[HISS] a-In-Zn-O (In:Zn = 5:1) containing an H_i defect, 174-atom sample no. 3, Fermi level at the conduction band minimum, against ½H2 (remark: a learned potential made the glass; not checked against measurements): ΔEf of the most stable configuration among the sites, q = +1 = -1.39 eV, formation energy at the energetically preferred site for net charge -1, taking only the hydride form for the -1 state = 0.44 eV
[PBEsol (partly with r2SCAN force constants) + T-matrix and Boltzmann transport] zinc-blende AlSb, tin-on-antimony substitution, charge -1, no free-carrier scattering, 1e20 defects/cm³ (remark: the same calculation in r2SCAN missed its lab check on dopants that give free carriers; the defect's scattering is probably a little low; the change in the bonds probably reaches beyond the atoms calculated): phonon thermal conductivity at 200 K = 57.3 W m⁻¹ K⁻¹, phonon thermal conductivity at 400 K = 25.8 W m⁻¹ K⁻¹, phonon thermal conductivity at 600 K = 15.9 W m⁻¹ K⁻¹
[DFT (r2SCAN)] 4H-SiC, oxygen-on-carbon substitution complexed with an oxygen-on-carbon substitution, 4H polytype, charge +2, C1 symmetry, atom: the defect's O with the shorter distance to its nearest Si, with 3 Si as neighbours: on-site IFC along the stiffest principal axis (rest of the lattice fixed) = 20.2 eV/Å², second-largest eigenvalue of the single-atom Hessian (all other atoms frozen) = 16.8 eV/Å², minimum principal value of the onsite force-constant tensor Φii (all other atoms clamped) = 6.97 eV/Å²
[r2SCAN + transition-state theory with r2SCAN vibrations] surface vacancy V_Al on Al-terminated Al₃Ti(001) (D0_22 structure), ideal cut, lowest-energy termination (remark: this method missed its lab check on pure metals' adatoms): base-10 logarithm of the defect diffusion coefficient (cm²/s) at 300 °C = -4.6, log10(δD_s / cm³ s⁻¹) at 100 °C, stoichiometric crystal = -22.0, log10(δD_s / cm³ s⁻¹) at 300 °C, stoichiometric crystal = -17.5, log10(δD_s / cm³ s⁻¹) at 400 °C, stoichiometric crystal = -16.2